transition-state theory on rev-vdW-DF2//r²SCAN+rVV10 run on H-saturated Ge(100)-(2×1) dimer surface, one H per dimer atom, reaction Ge-H* + AlMe3 → Ge-Me* + AlHMe2 (ligand's swap with surface hydrogen), slab model with a 1.28 nm² lateral cell (remark: not checked against measurements) finished: log10 of the rate of crossing the barrier in s⁻¹ (from the gas at 1 Torr, per free site, 100 °C) = -7.3, log10 of the rate of crossing the barrier in s⁻¹ (from the gas at 1 Torr, per free site, 200 °C) = -6.0, log10 of the rate of crossing the barrier in s⁻¹ (from the gas at 1 Torr, per free site, 300 °C) = -5.0, log10 of the rate of crossing the barrier in s⁻¹ (from the gas at 1 Torr, per free site, 400 °C) = -4.4, log10 of the rate constant of crossing the barrier in s⁻¹ (from the adsorbed state, 100 °C) = -0.7, log10 of the rate constant of crossing the barrier in s⁻¹ (from the adsorbed state, 200 °C) = 1.9